| crystal | symmetry | case | method | remark | result |
|---|---|---|---|---|---|
| diamond cubic silicon | Fd-3m, No. 227 | copper in an interstitial position (Cu_i), charge 0, spin 1/2, about Td symmetry, nucleus: Cu with 10 Si at 2.42 to 2.76 Å, part of the defect and with the most spin | r2SCAN on HSE06 geometries | transition-metal guests' couplings missed their lab check; probably depends on the cell's size | isotropic hyperfine coupling constant a_iso for ⁶³Cu 1495 MHz; ⁶³Cu anisotropic hyperfine constant b (A∥ = a + 2b) 0.00 MHz |
| m-hafnia | - | silicon atom occupying a hafnium lattice site adjacent to copper in an interstitial position (Si_Hf–Cu_i), charge +2, spin 1/2, about C1 symmetry, nucleus: Cu with 5 O at 1.91 to 2.24 Å, 1 Si at 2.52 Å and 1 Hf at 2.74 Å, part of the defect and with the most spin | PBEsol on HSE06 geometries | transition-metal guests' couplings missed their lab check; much of the isotropic part may be the PAW potential's error; the orbital term is left out, and may be large | isotropic hyperfine coupling constant a_iso for ⁶³Cu -203 MHz |